DFT results

Task: estimate the rev-vdW-DF2 result for CuCl adsorbed on θ-CuAl₂(101) (Al/Cu-terminated) (remark: this method missed its lab check).
Answer: adsorption energy ΔE_ads (exothermic negative) -3.48 eV and formation energy referenced to solid Cu and gas-phase HCl and H₂ -1.39 eV

Task: estimate the r2SCAN+rVV10 result for interstitial Fe in rhombohedral Bi2Te3 (space group R-3m).
Answer: QTAIM charge of the Fe atom with the defect in the +3 charge state 0.77 e, QTAIM charge of the Fe atom with the defect in the +2 charge state 0.79 e and QTAIM charge of the Fe atom with the defect in the +1 charge state 0.58 e

Q: What does r2SCAN-D4//ωB97X-D3(BJ) give for the gas-phase protolysis HfF4 + HN(CH3)2 → Hf(N(CH3)2)F3 + HF (remark: the same calculation in ωB97M-V missed its lab check on transition metals' reaction enthalpies)?
A: The molar reaction enthalpy Δ_rH at T = 298 K is 105.7 kJ mol⁻¹.

Task: estimate the r2SCAN+rVV10 result for a substrate-free Hf₀.₅Zr₀.₅O₂ film 5 cation layers thick, cut parallel to the (211) plane of the antipolar Pbca crystal (indexed on a 10.0 × 5.2 × 5.1 Å cell, Hf and Zr in alternate planes, in-plane lattice relaxed, with areas as cut, bare) (remark: not checked against measurements).
Answer: mean d(M–O_2c) on the lower-E_vac face 1.99 Å, ⟨q_Bader⟩ of O bound to 2 cations at the lower-E_vac surface -1.26 e, mean d(M–O_3c) on the lower-E_vac face 2.15 Å, ⟨q_Bader⟩ of O bound to 3 cations at the lower-E_vac surface -1.34 e, mean d(M–O_4c) on the lower-E_vac face 2.17 Å and ⟨q_Bader⟩ of O bound to 4 cations at the lower-E_vac surface -1.34 e

Q: What does DD-r2SCAN + one-dimensional multiphonon theory with HSE06 coupling give for sodium on the aluminum site in α-Al₂O₃ (space group R3̄c) (net spin 3 μB at charge +1 and 2 μB at charge 0) (remark: the spin is unsure; from an extrapolated curve; such values missed their lab check badly, and real capture can be far faster)?
A: The hole capture cross section by direct multiphonon emission at room temperature for the defect in charge state 0 is 2.3e-15 cm².

Q: What does r2SCAN give for a Zn atom (bonded to 4 O; 3.51 Å from the defect) at an O vacancy with two H 4.1 and 4.2 Å away (charge 0; as two H on metals; the missing O was bonded to 4 In; the metals nearest to the vacant site are In at 2.3 Å, In at 2.6 Å, In at 2.6 Å, In at 2.8 Å and Zn at 3.0 Å) in In-Zn-O in the amorphous phase (In:Zn at. ratio 1:2) (remark: not checked against measurements; a learned potential made the glass; with the core hole its sign may differ)?
A: The initial-state Zn 1s core-level binding energy shift relative to the Zn average in the defect-free film is -0.05 eV and the ΔE_B(Zn 1s, initial state) with respect to the same site in the defect-free cell is -0.05 eV.

Task: estimate the rev-vdW-DF2 result for Co(CO)2(NO) adsorbed on Co/Si-terminated CoSi2(110).
Answer: longest C-O bond length in the adsorbate 1.17 Å, length of the Co–N bond in the adsorbed state 1.82 Å and length of the N–O bond in the adsorbed state 1.39 Å

Task: estimate the optB88-vdW//rev-vdW-DF2 result for CHNH₂_ads → CNH₂_ads + H_ads on silicon-terminated Mo₅Si₃(110) (remark: not checked against measurements).
Answer: reaction energy for separately adsorbed reactants and products -0.45 eV

Q: What does r2SCAN give for a Zn atom (with a share of the trapped electrons; neighbours O at 1.92, 1.95 and 2.29 Å; nearest metal Zn at 2.43 Å; 2.55 Å from the defect) at interstitial H (charge -1; as a hydroxyl; nearest metals Zn at 2.4 Å, Zn at 2.4 Å, Zn at 2.5 Å, Zn at 2.6 Å and Zn at 2.6 Å) in In-Zn-O in the amorphous phase (In:Zn at. ratio 1:5) (remark: such values missed their lab check; a learned potential made the glass; it may ionize in a larger cell; metals trap two of the electrons, and in HSE06 such forms are almost never as stable as charge +1; includes a lasting rearrangement of the glass)?
A: The ⁶⁷Zn C_Q is 33.5 MHz and the η (EFG) is 0.48.

Task: estimate the r2SCAN result for P on Si's site next to P on Si's site in α-quartz SiO2 (space group P3221) (net spin 0 μB at charge +2 and 1 μB at charge +1) (remark: one charge is never the lowest (negative U); the pair isn't bound at some charges; from an extrapolated curve; such values missed their lab check).
Answer: structural relaxation energy of the q = +1 state from the atomic positions of the q = +2 state 3.85 eV

Q: What does rev-vdW-DF2 give for OH on Si-terminated NiSi₂(111) with 10.4 O atoms per nm² preadsorbed (1.15 nm² cell) (remark: the surface itself rearranges; the layer rearranges into a lower form than its reference; may include a further rebuilding of the surface)?
A: The net charge of the adsorbed species by Bader analysis is -0.75 e, the change in surface work function after adsorption is 0.02 eV and the highest unscaled harmonic adsorbate frequency ω_max is 3482 cm-1.

Task: estimate the LAK on r2SCAN geometries result for F-43m AlP containing 3.8×10²⁰ cm⁻³ of Si_P defects (1.56% of P sites) (periodic array of neutral dopants, at the undoped r2SCAN lattice, site symmetry -43m, no spin-orbit coupling) (remark: not checked against measurements; another form is close in energy, and other methods may prefer it; its carriers are neither clearly free nor bound).
Answer: total moment μ_tot per dopant 0.99 Bohr magnetons, spin magnetic moment at the Si site 0.14 Bohr magnetons and magnetic moment on the nearest neighbors of Si 0.07 Bohr magnetons